Simulation summary

Formula	Space group	Case	Method	Remark	Result	expt.
Al3CuTaHf	R3m, No. 160	-	DFT-r2SCAN	-	magnetic moment per atom 0.00 μB/atom	-
Ti4Ag2O9	P-3c1, No. 165	-	DFT-PBEsol	-	E_f -2.45 eV per atom	-
Nb2PSe2	P21/m, No. 11	-	DFT-r2SCAN	the magnetic order is undecided	magnetic moment per atom 0.00 μB/atom	-
Ta3Ti9NaC8O6	P31m, No. 157	(0001)-oriented surface	DFT-r2SCAN	-	surface energy per unit area 0.35 J m⁻²	-
SrKPO4	Pnma, No. 62	(001)-oriented surface	DFT-r2SCAN	-	surface energy per unit area 0.68 J m⁻²	-
ZrMgAc2Te6	P21/c, No. 14	(10-1)-oriented surface, slab: large	the study of adsorption in HSE06 (starting from r2SCAN+rVV10's structures)	-	energy of adsorption of CO from the Heyd–Scuseria–Ernzerhof (HSE06) functional -0.41 eV	-
ZrBeN2	P3m1, No. 156	-	DFT-r2SCAN	-	mean atomic volume 10.7 A^3/atom	-
Ta4Ti6Hg4O25	P-1, No. 2	neutral V_O, O-rich	r2SCAN+U	-	defect formation energy 0.33 eV	-
Cu3Mn2Ta2O12	Pn-3	-	r2SCAN+U	-	ρ 7.19 g/cc; formation energy ΔE_cp relative to the most competing phases 12 meV/atom	-
melilite-type MnSr2Si2O7	-	-	r2SCAN+U	-	ρ 3.87 g/cc; formation energy ΔE_cp relative to the most competing phases -16 meV/atom	-
NdBN2	R-3c, No. 167	(01-12)-oriented surface	DFT-r2SCAN	-	surface energy per unit area 1.39 J m⁻²	-
Na3O(OH)	Pnma	(001) surface	DFT-r2SCAN	-	surface energy per unit area 0.46 J m⁻²	-
rock-salt SrO	Fm-3m, No. 225	-	a calculation of effective masses (r2SCAN on HSE06's structure, without spin-orbit coupling)	-	electron density-of-states effective mass 1.20 m_e; valence-band DOS effective mass 4.87 m_e; avg. m_h* 1.40 m_e; closest approach in energy of the next band to the lowest conduction band in the vicinity of the CBM 4.42 eV; lightest principal electron mass 0.52 m_e; m*_e along the heaviest axis 0.52 m_e	electron mass 0.77 m_e (polaron, Hall mobility)
Cs3Ta18W12Sn2Sb4	C2/m	-	r2SCAN+rVV10	-	mean atomic volume 21.4 A^3/atom	-
NiBa2Ge2	Cmmm, No. 65	(100)-oriented surface, spin polarization neglected	DFT-r2SCAN	-	E_vac − E_F 1.80 eV	-
ilmenite NaSbO3	-	-	DFT-r2SCAN	-	ρ 4.93 g/cc	density 4.95 g/cm³ (brizziite, calculated from X-ray cell)
Ca4Be3(SeO4)F12	P1	-	r2SCAN+rVV10	-	modulus of rigidity 37 GPa; Young's modulus of elasticity 95 GPa	-
HfIn4Lu15N20	R3m, No. 160	-	DFT-r2SCAN	-	mean atomic volume 13.0 A^3/atom	-
CsAt	Pm-3m, No. 221	-	r2SCAN+rVV10	-	ρ 5.70 g/cc; formation energy ΔE_cp relative to the most competing phases -288 meV/atom	-
Al3IrZr2	R-3m, No. 166	-	DFT-r2SCAN	-	magnetic moment per atom 0.00 μB/atom	-
Ni10Cu8O	P-3m1	-	DFT-r2SCAN	-	modulus of rigidity 65 GPa; Young's modulus of elasticity 174 GPa	-
Ag7Hg2	P-3m1	-	DFT-r2SCAN	-	magnetic moment per atom 0.00 μB/atom	-
L21 GaHfNi2	-	elements: metals	DFT-r2SCAN	-	ΔE for the lowest-energy site swap of two unlike atoms 1.66 eV	-
Y4O4(O2)F2	C2/m	-	DFT-r2SCAN	-	calculated E_g^dir 4.74 eV	-
LiMg3InO5	Cmcm	-	HSEsol	-	magnetic moment per atom 0.00 μB/atom	-
Ag3SbSe4	I-42m	-	DFT-HSE06	-	calculated E_g^dir 0.51 eV; calculated SOC-corrected band gap 0.42 eV	-
kotoite-type Ni3B2O6	-	-	r2SCAN+U	-	E_f -1.90 eV per atom	-
Hg3Cd4O7HCl	P2/m, No. 10	-	r2SCAN+rVV10	-	ρ 8.16 g/cc; formation energy ΔE_cp relative to the most competing phases 11 meV/atom; cohesive energy 2.94 eV per atom	-
V3CoO9	C2/c, No. 15	-	DFT-r2SCAN	-	mean atomic volume 14.1 A^3/atom	-
Cr2Ni5O8	P-1, No. 2	-	r2SCAN+U	-	ρ 6.06 g/cc	-
type-I clathrate Ge15P8Te4	-	-	r2SCAN+rVV10	-	magnetic moment per atom 0.00 μB/atom	-
HfMg2Se4	P4122, No. 91	-	r2SCAN+rVV10	-	modulus of rigidity 22 GPa; Young's modulus of elasticity 60 GPa	-